r2SCAN+rVV10 predicts that SrHfCl6 (No. 148) has a first-neighbor distance r(Hf–Cl) of 2.45 Å and a first-neighbor distance r(Sr–Cl) of 2.90 Å. r2SCAN gives Sc4Co3Ga16 (P4/mmm) a first-neighbor distance r(Co–Ga) of 2.31 Å, a nearest-neighbour spacing d(Ga–Ga) of 2.56 Å and a first-neighbor distance r(Sc–Ga) of 2.87 Å. r2SCAN gives Ti9Se2 (Pbam) a first-neighbor distance r(Ti–Se) of 2.60 Å and a nearest-neighbour spacing d(Ti–Ti) of 2.74 Å. r2SCAN predicts that Sr2Au6Sn (No. 225) has a first-neighbor distance r(Au–Sn) of 2.71 Å and a first-neighbor distance r(Sr–Au) of 3.38 Å. r2SCAN predicts that Cu5Zn (No. 38) has a nearest-neighbour spacing d(Cu–Cu) of 2.51 Å and a first-neighbor distance r(Cu–Zn) of 2.55 Å. r2SCAN gives YGaSn2 (I4/mmm) a nearest-neighbour spacing d(Sn–Sn) of 3.11 Å and a first-neighbor distance r(Y–Ga) of 3.11 Å. r2SCAN gives BaYPt (No. 129) a first-neighbor distance r(Y–Pt) of 2.87 Å and a first-neighbor distance r(Ba–Pt) of 3.21 Å. r2SCAN gives CaNiZn (No. 194) a first-neighbor distance r(Ni–Zn) of 2.38 Å and a first-neighbor distance r(Ca–Ni) of 3.10 Å.